DFT results

We ran r²SCAN on orthorhombic ordered Hf₀.₂₅Ti₀.₇₅Au in Fmm2, orthorhombic and found that its mean bond length at the Hf site for 12-fold coordination is 2.934 Å. When orthorhombic intermetallic ScHfZrAl₃ in Imm2, orthorhombic is calculated with r²SCAN, the mean bond length at the Hf site for 12-fold coordination is 2.990 Å. When orthorhombic ordered Hf₂.₅Ti₁.₅Zn in Amm2, orthorhombic is calculated with r²SCAN, the mean bond length at the Hf site for 12-fold coordination is 3.028 Å. We ran r²SCAN on La6HfSc2 in Immm and found that its mean bond length at the Hf site for 12-fold coordination is 3.489 Å.